formula	space group	system	method	remark	result
osmium	P6$_{3}$/mmc	diffusion of interstitial F	PBEsol on rescaled r2SCAN geometries	not checked against measurements; reaching this path from the most stable site may cost more	activation barrier for 3D migration neglecting zero-point vibrational energy 1.28 eV; ZPE-corrected 3D migration barrier (ZPE from r2SCAN) 1.25 eV
zirconium disilicide	Cmcm	diffusion of interstitial O	r²SCAN	not checked against measurements; an unconverged hop may be higher	activation barrier for 3D migration neglecting zero-point vibrational energy 1.42 eV; ZPE-corrected migration barrier for 3D diffusion 1.40 eV
tungsten	Pm$\bar{3}$n	diffusion of interstitial P	RPBE on rescaled r2SCAN geometries	not checked against measurements	activation barrier for 3D migration neglecting zero-point vibrational energy 0.48 eV; ZPE-corrected 3D migration barrier (ZPE from r2SCAN) 0.46 eV
HfB2	P6/mmm	H migration by the interstitial mechanism	PBEsol on rescaled r2SCAN geometries	not checked against measurements	activation barrier for 3D migration neglecting zero-point vibrational energy 1.31 eV; ZPE-corrected 3D migration barrier (ZPE from r2SCAN) 1.29 eV
RuSi	Pm-3m	He migration by the interstitial mechanism	PBEsol on rescaled r2SCAN geometries	not checked against measurements; the barrier differs much at the rougher settings that chose the path	activation barrier for 3D migration neglecting zero-point vibrational energy 0.49 eV; ZPE-corrected 3D migration barrier (ZPE from r2SCAN) 0.43 eV
trinickel silicide	Pm$\bar{3}$m	diffusion of interstitial Br, host Si pushed off its site and replaced by Br in the relaxed initial state	r²SCAN	not checked against measurements; the small cell strains the interstitial, raising its energy; the small cell strains the saddle, raising its energy; reaching this path from the most stable site may cost more	activation barrier for 3D migration neglecting zero-point vibrational energy 0.72 eV; ZPE-corrected migration barrier for 3D diffusion 0.72 eV
dinickel silicide	Pnma	diffusion of interstitial He	PBEsol on rescaled r2SCAN geometries	not checked against measurements; an unconverged hop may be higher	activation barrier for 3D migration neglecting zero-point vibrational energy 0.58 eV; ZPE-corrected 3D migration barrier (ZPE from r2SCAN) 0.53 eV
Nb4N3	I4/mmm	H migration by the interstitial mechanism	RPBE on rescaled r2SCAN geometries	not checked against measurements; a lower path may have been missed	activation barrier for 3D migration neglecting zero-point vibrational energy 3.26 eV; ZPE-corrected 3D migration barrier (ZPE from r2SCAN) 3.38 eV